DFT results

Crystal, Symmetry, System, Functional, Remark, Result
a-TiO2 slab with 4.1 surface OH per nm², -, "reaction C5H13O2Si* + H* → C3H8 + C2H6O2Si* at a full inhibitor layer of trimethoxy(propyl)silane (bound by Si(nPr)(OMe)3 + H* → SiC5H13O2* + CH4O; 2.0 per nm²), 1.46 nm² supercell", transition-state theory on HSE06-D3(BJ)//r2SCAN+rVV10, r2SCAN+rVV10 missed its lab check on layers' densities and losses; a higher saddle may lie on the way; one patch of a glass that a learned potential made; other bonds change too; the loss may only thin the layer, "log10 of the net rate per site in s⁻¹, ignoring competing reactions (150 °C) -9.8; log10 of the net rate per site in s⁻¹, ignoring competing reactions (250 °C) -5.4; log10 of the net rate per site in s⁻¹, ignoring competing reactions (350 °C) -2.4; log10 of the net rate per site in s⁻¹, ignoring competing reactions (450 °C) -0.2"
"Cl-doped amorphous Ga-Zn-O (one Cl_O, Ga:Zn = 1:2)", -, "O site, original bond lengths 1.85 Å (Ga) and 1.97, 2.02, 2.12 Å (Zn)", DD-PBE0, "a learned potential made the glass; not checked against measurements; one site in one model; the ion has left its site, so it's more like an interstitial near a neutral vacancy", transition level below conduction band (+1/-1) 0.46 eV
gaseous Co(OMe), -, name: methoxocobalt, ωB97X-D3(BJ), a ground state's spin is unsure, zero-point energy 1.110 eV; lowest harmonic wavenumber 99 cm-1; highest harmonic wavenumber 3053 cm-1
tausonite (strontium titanate), -, Ni_Ti, DFT (r2SCAN), -, Bader charge of the Ni atom (defect charge 0) 1.57 e; Bader charge of the Ni atom (defect charge -2) 1.33 e
gas-phase reaction ZnH(nPr) → ZnH + nPr, -, -, a collision-limit estimate on ωB97M(2)//PBE0-D3(BJ), not checked against measurements, log10 of an upper bound on the high-pressure rate constant in s⁻¹ (200 °C) -14.1; log10 of an upper bound on the high-pressure rate constant in s⁻¹ (300 °C) -8.5; log10 of an upper bound on the high-pressure rate constant in s⁻¹ (400 °C) -4.6
clean GaN(0001) with a 2×2 Ga-adatom reconstruction, -, "neutral Ge atom on Ga's site, 1.05 nm² surface cell", RPBE//r2SCAN+rVV10, r2SCAN+rVV10 missed its lab check; the polar slab has an unscreened field, segregation energy from the fifth atomic layer to an adatom's place (negative if favourable) -1.48 eV; segregation energy from the fifth atomic layer to the top atomic layer (a threefold site) (negative if favourable) -0.50 eV; segregation energy from the fifth atomic layer to the third atomic layer (negative if favourable) -0.39 eV
gas-phase reaction AlEt2Cl + H2O → AlEtCl(OH) + C2H6, -, -, r2SCAN-D4//PBE0-D3(BJ), not checked against measurements; the reactants first form a complex; the barrier from the reactants' complex may be much higher, "activation enthalpy at 298 K (one step, from separated reactants) -34.0 kJ/mol"
cubic AlSb (aluminum antimonide), F-43m, "APB on (110), 2% in-plane biaxial tension (strain), periodic images 30 Å apart", TASK on r2SCAN geometries, not checked against measurements, theoretical band gap narrowing 0.437 eV; valence band edge relative to the perfect crystal's 0.322 eV; conduction band edge relative to the perfect crystal's -0.115 eV
silicon–fluorine bond hydrolysis in SiH3-F by liquid water, -, "3 additional explicit water molecules, pure water, associative mechanism", DLPNO-CCSD(T)/CBS//B3LYP-D4 plus ωB97M-V/SMD solvation, this method missed its lab check, "Gibbs energy of the reactant complex relative to the separated reactants (25 °C) 22.2 kJ/mol; Gibbs energy of the first intermediate relative to the separated reactants (adduct, 25 °C) 21.8 kJ/mol; Gibbs energy of the second intermediate relative to the separated reactants (adduct, 25 °C) 78.5 kJ/mol; Gibbs energy of the product complex relative to the separated reactants (25 °C) 31.7 kJ/mol"
Pca2_1 Hf0.5Zr0.5O2 (100) slab in vacuum (6 cation layers), -, "P ∥ c, alternating Hf/Zr planes, 1 NH3(ads)/26 Å² on each face", HSE06 on r2SCAN+rVV10 geometries, this method missed its lab check; sensitive to the arrangement of H; the k-mesh can miss a band edge, "ionisation energy (from the bulk band edge, polarization's positive face) 7.32 eV; ionisation energy (from the bulk band edge, polarization's negative face) 7.55 eV"
hexagonal Si3N4 (silicon nitride), P6_3/m, "cleavage along the (10-11) plane, β-Si3N4 prototype", DFT (r2SCAN), this method missed its lab check; may depend on the slab's thickness; leaves out plastic flow and lattice trapping, Griffith mode-I fracture toughness (lowest over the crack front's directions) 1.54 MPa m^0.5; Griffith mode-I fracture toughness (highest over the crack front's directions) 1.60 MPa m^0.5
W(100) without adsorbates, -, "one impact of a neutral 8 eV He atom, incidence along the surface normal, impact parameters of 1.21 Å and 1.58 Å with respect to two first-layer W atoms, surface temperature 0 K, depth counted downward from the top host atom", r2SCAN molecular dynamics, "one trajectory, not a mean", distance from the projectile to its nearest atom (at 0.7 fs) 3.49 Å; distance from the projectile to its nearest atom (at 4 fs) 2.89 Å; distance from the projectile to its nearest atom (at 7.4 fs) 2.31 Å; distance from the projectile to its nearest atom (at 10.9 fs) 1.79 Å; distance from the projectile to its nearest atom (at 16.1 fs) 1.43 Å; distance from the projectile to its nearest atom (at 20.4 fs) 1.36 Å
"F-doped amorphous In-Zn-O (one F_O, In:Zn = 1:2)", -, "4-fold O site, pre-defect In–O distances 2.11/2.13/2.26/2.32 Å", HISS, a learned potential made the glass; not checked against measurements; one site in one model; includes a lasting rearrangement of the glass, "reaction energy of filling the O vacancy (negative if favourable) (from ½F2, charge 0 when empty and +1 when filled, Fermi level at the conduction band minimum) -4.26 eV; reaction energy of filling the O vacancy (negative if favourable) (from ½F2, charge +2 when empty and +1 when filled, Fermi level at the conduction band minimum) -5.28 eV"
CCCCC* dissociation to CCCC* and C* over Si-terminated tetragonal MoSi2 (112), -, -, optB88-vdW//rev-vdW-DF2, not checked against measurements; the surface itself rearranges, reaction energy (each species adsorbed separately) 0.86 eV
cubic Mo3Si (trimolybdenum silicide), Pm-3n, "(111) face, outer planes as cut: Mo3/Si/Mo3/Si at depths of 0.0/0.7/1.4/2.1 Å", r2SCAN+rVV10//rev-vdW-DF2, not checked against measurements, surface energy (at mid-range chemical potentials) 3.65 J/m²
Si-O bond-breaking step in wet etching of Sn silicate by aqueous HF (cluster model Si(OH)3-OSn(OH)3), -, "plus 3 explicit H2O, etchant conc. 1 M, proceeding associatively", ωB97M-V/C-PCM//B3LYP-D4, "this method missed its lab check; the metal has fewer neighbors than in many solids, so may react far more easily than its film; the metal may hold too few waters; forms with a further bridge, which can be much lower, were left out", "Gibbs energy barrier at 25 °C (largest rise from the reactants or any minimum reached first) 54.9 kJ/mol; log10 of the Eyring rate per bond in s⁻¹ (25 °C, 1 mol/L of etchant) 3.2"
trigonal Pd2Al3, P-3m1, Al excess of 0.2 at.%, r2SCAN + dilute-defect thermodynamics, this method missed its lab check on diffusion in compounds, "effective activation energy at 300 °C of diffusion by the Al vacancy, formation plus migration (along c) 3.39 eV; effective activation energy at 300 °C of diffusion by the Al interstitial, formation plus migration (along c) 0.96 eV"
dangling bond of Si3≡Si• type near the Si(001)/SiO2 interface (model 3), -, "0.8 Å into the Si from interface 2, total charge 0, reaction: Si• + H2 → Si-H + H", DFT (r2SCAN), "one path at one site in one model; the end was held apart, and is no minimum; the same calculation in HSE06 missed its lab check", reaction energy (final less initial state) 1.09 eV
PdTe2, P-3m1, r2SCAN structure, r2SCAN+SOC + Boltzmann transport with a constant mean free path, "the same calculation in r2SCAN missed its lab check; without dispersion, so weakly bound layers or chains may lie too far apart", apparent carrier density from the size of the mean Hall coefficient at 295 K 1.30 ×10²² cm⁻³; Hall mobility at 295 K per nm of mean free path 3.25 cm²/(V s)
ion-pair production in the gas phase (e + SnO(OH)2 → Sn(OH)2⁺ + O⁻ + e), -, -, ωB97M-V//ωB97X-D3(BJ), "not checked against measurements; unsure, as CCSD(T) disagrees", thermochemical threshold energy at 0 K 10.30 eV
bare Mo(110), -, "surface Mo atom (bonded to 10 Mo, and to 2 Si of the adsorbate; 0.1 Å above the adsorbate-free surface's top heavy atom) beside intact adsorbed Si2H6, coverage 0.89 per nm²", r2SCAN on r2SCAN+rVV10 geometries, "partly dissociated, with a bond stretched by over 18%; at best metastable, as a reacted form is lower", "Bader charge of Mo (ground state) 0.12 e; Bader charge of Mo (with the core hole, counting its charge) -0.39 e"
DMAC (AlMe2Cl) on bare AlN(10-10), -, "coverage 1.08 per nm², reacted: split into AlCH3Cl (on Al and N) and CH3 (on Al), 1 Al-C bond opened", r2SCAN+rVV10, "not checked against measurements; counts from the monomer, though the vapour can be largely dimers; other products may be lower", reactive adsorption energy from the gas (negative if exothermic) -3.80 eV
an isolated pair of neutral P and Br atoms, -, "lowest electronic state found, head-on collision, by centre-of-mass energy", scalar-relativistic MP2, not checked against measurements, distance of closest approach (at 1000 eV) 0.512 Å
InGaZnO4 in a low-density amorphous state at 4.75 g/cm³, -, "O atom (bonded to 1 In, 1 Ga and 1 Zn; 2.95 Å from the defect) at interstitial H (charge -1; as H on metal; nearest metals In at 1.8 Å, Ga at 2.7 Å, Zn at 2.8 Å, Ga at 3.1 Å and In at 3.3 Å)", DFT (r2SCAN), "not checked against measurements; a learned potential made the glass; usually not the lowest form at this charge; without the cell's charged background, about 0.2 eV higher per unit of positive charge; with the core hole its sign may differ", initial-state O 1s binding-energy shift (relative to its element's mean in the defect-free film) 0.50 eV; initial-state O 1s binding-energy shift (relative to the same atom without the defect) -0.12 eV
cubic Si (silicon), Fd-3m, "substitutional Ge on the Si site at the 90° Shockley partial dislocation, Burgers vector 1/6⟨112⟩, line along ⟨110⟩, glide plane (111), core structure: glide set, with the double-period reconstruction, one defect per 15.4 Å of line", HSE06 on r2SCAN geometries, the same calculation in r2SCAN missed its lab check, "binding energy to the dislocation (positive if they attract, charge 0) 0.10 eV"
amorphous In-Ga-Zn oxide (In:Ga:Zn = 1:3:2), -, "O atom (neighbours Ga at 1.86 Å (which has 3 O), Zn at 2.00 Å (4 O), Zn at 2.10 Å (5 O), In at 2.19 Å (5 O); 2.54 Å from the defect) at an O vacancy (charge +1; the missing O was bonded to 2 Ga and 1 Zn; nearest metals Ga at 1.8 Å, Ga at 1.8 Å, Zn at 2.1 Å, Ga at 2.9 Å and Zn at 3.5 Å)", DFT (r2SCAN), not checked against measurements; a learned potential made the glass; this form is never the stable one in HSE06, isotropic ¹⁷O hyperfine coupling -30.4 MHz; principal ¹⁷O hyperfine value (smallest in size) -15.8 MHz; principal ¹⁷O hyperfine value (middle in size) -15.9 MHz; principal ¹⁷O hyperfine value (largest in size) -59.5 MHz
"wz-AlN:Mg,Hf with 16.7% Mg and 16.7% Hf as percentages of all cation sites", -, "(0001) film, +1% epitaxial strain, one Al32Mg8Hf8N48 SQS supercell", DFT (PBEsol), not checked against measurements, longitudinal sound speed along c at open circuit 7.26 km/s
bare monoclinic HfO2(-111), -, "N atom (bonded to 2 C and Hf) of intact adsorbed HfCp(NMe2)3, coverage 0.76 per nm²", PBEsol ΔSCF on r2SCAN+rVV10 geometries, not checked against measurements, core-level N 1s binding-energy shift (relative to N bonded to 2 C and Hf in gaseous HfCp(NMe2)3) -0.53 eV
transition state in the aqueous oxidation of the Si-Si bond of Si(BH3⁻)(SiH3)(OH)-SiH3 (a cluster model of silicon with boron) by H2O2, -, "3 further explicit waters, etchant at 1 mol/L, one-step oxidation; at this point: 2 Si-O bonds form, Si-Si breaks, O-O breaks and 5 H transfers", ωB97M-V/SMD//B3LYP-D4, -, Si-Si Wiberg bond order (bond to the leaving group) 0.73; intrinsic atomic orbital charge on the central Si 0.72 e; intrinsic atomic orbital charge on the leaving Si 0.40 e; Si-O Wiberg bond order (forming bond) 0.10
SiCl4 on the (101) surface of α-cristobalite SiO2 carrying 4.9 Si–H groups per nm², -, "molecular adsorption, coverage 0.61 nm⁻²", RPA+rSE@PBEsol//r2SCAN+rVV10, not checked against measurements, adsorption energy (negative if bound) -0.31 eV
"isolated Pd atom on defective free-standing ML 1T-HfS2 (one V_S, upper S sublayer)", -, at the first-order saddle point of the penetration path, r2SCAN+rVV10, -, height above the sheet's mid-plane -0.19 Å; Bader charge of Pd -0.28 e; shortest Pd-S distance 2.44 Å; shortest Pd-Hf distance 2.56 Å; deformation energy of the sheet 0.66 eV
As incorporated at one Ru lattice site in the surface plane of RuAl(110) with mixed Al–Ru termination, -, -, RPBE on rescaled rev-vdW-DF2 geometries, the same calculation in rev-vdW-DF2 missed its lab check on pure metals, "substitution energy (As taken from gaseous AsH3 minus 3/2 H2, Ru returned to solid Ru) -1.06 eV; segregation energy (from the like site 4.2 Å deep, negative if this site is favored) -2.01 eV"